DFT results

Calculations on N substituting for O in a stack of amorphous HfO2 sandwiched between TiN(001) electrodes (in the a-HfO2 dielectric, 4.5 Å from the terminating plane of the electrode at interface 1, first shell of 3 Hf, density per area 8.6×10¹³ cm⁻²) with LAK (remark: one site in one model; the defect moves or rebonds away from this site; includes a wider rearrangement of the stack; not checked against measurements) yield an E_f at the electrode's EF (N2 and O2 molecule references) of 2.96 eV.
Calculations on H_i in the amorphous HfO2 plus amorphous SiO2 stack between TiN(001) electrodes, with an excess O areal density of 1.7 nm⁻² (8.5 Å from the electrode's outer plane at interface 1 (with the amorphous HfO2) and 3.7 Å from the boundary between the oxides, in the amorphous HfO2, 8.6×10¹³ per cm²) with r2SCAN (remark: one site in one model; includes a wider rearrangement of the stack; a lone defect's would differ; only one void was searched; not checked against measurements) yield a formation energy at the Fermi energy of the electrode, using the H2 molecule as the chemical potential reference of -0.23 eV.